{"formula": "Gd2Os3Al", "sg": "P63/mmc, hexagonal", "xc": "DFT-r2SCAN", "density [g/cm³]": 13.81, "energy above competing phases [meV/atom]": 5, "cohesive energy [eV/atom]": 6.33, "states at Fermi level [per eV per atom]": 0.59}
{"formula": "RbBaTaS4", "sg": "Pnma, orthorhombic", "xc": "r2SCAN+rVV10", "bulk modulus [GPa]": 30}